DFT results

compound  system  theory  remark  ¹⁷O quadrupole coupling constant (C_Q) [MHz]
amorphous InGaZnO4 (cooled at 270 K/ps)  O atom (bonded to 3 In and 1 Zn; 3.32 Å from the defect) at an O vacancy holding two H (charge 0; as two H on metals; the missing O was bonded to 2 In and 2 Ga; nearest metals Ga at 1.8 Å, In at 2.1 Å, Ga at 2.4 Å, In at 2.5 Å and In at 3.6 Å)  LAK on r²SCAN geometries  such values missed their lab check; a learned potential made the glass  1.69